First-principles data

Q: What does r2SCAN+rVV10 give for ZnKHTe [P2₁/m]?
A: The density is 3.56 g/cm³, the energy above competing phases is 51 meV/atom and the cohesive energy is 2.45 eV/atom.

Task: estimate the DFT (r2SCAN) result for AlFeW₉ [Cmmm].
Answer: density 16.97 g/cm³, energy above competing phases 46 meV/atom, cohesive energy 7.27 eV/atom and states at Fermi level 0.39 per eV per atom